formula  symmetry  functional  result
Hf3Fe2Si3  Cmcm  DFT (r2SCAN)  log moment slope with log volume 2.15; hydrostatic bulk modulus 158 GPa
La2Ni3RuGe4  P-4m2  DFT (r2SCAN)  nearest neighbours (Ni–Ge) 2.41 Å; nearest neighbours (Ru–Ge) 2.46 Å; nearest neighbours (La–Ni) 3.18 Å
nickel(II) phosphate (Ni3(PO4)2)  P-1  r²SCAN+U  distance to the next valence band of its spin 0.05 eV
ordered In0.5Ga0.5  Pmmm  DFT (r2SCAN)  electrons per atom (filled shells, In 5s) 1.2; band centre from the Fermi level (filled shells, In 5s) -4.64 eV; electrons per atom (filled shells, In 5p) 1.7; band centre from the Fermi level (filled shells, In 5p) -4.17 eV; electrons per atom (filled shells, Ga 4s) 1.4; band centre from the Fermi level (filled shells, Ga 4s) -4.98 eV